Simulation summary

At the r²SCAN+rVV10 level, cubic Y3AlN (Pm-3m) shows a mean density of states in a window of roughly ±0.2 eV centred on E_F of 0.394 states/eV per atom.
According to DFT (LDA), SnTe (P42/mmc) has a mean density of states in a window of roughly ±0.2 eV centred on E_F of 0.631 states/eV per atom.
At the DFT (r2SCAN) level, monoclinic Zn4SSe2Te (C2/m) shows a mean density of states in a window of roughly ±0.2 eV centred on E_F of 0.114 states/eV per atom.
According to mBEEF, hexagonal Ir2B3 (P6_3/mmc) has a mean density of states in a window of roughly ±0.2 eV centred on E_F of 0.211 states/eV per atom.